Q: What does HSE06 give for N substituting for C next to Mg substituting for Si in 4H-SiC (space group No. 186) (4H polytype, charge +1, spin 1, on the hexagonal site of C and the quasi-cubic site of Si, about Cs symmetry, nucleus: Si with 4 C at 1.87 to 1.90 Å, 1.87 Å from the atom with the most spin, mean of 2 alike)?
A: The net spin on the atom (in its Voronoi cell) is 0.008 electrons, the net s spin on the atom (in its PAW sphere) is -0.003 electrons, the net p spin on the atom (in its PAW sphere) is -0.003 electrons and the net d spin on the atom (in its PAW sphere) is 0.009 electrons.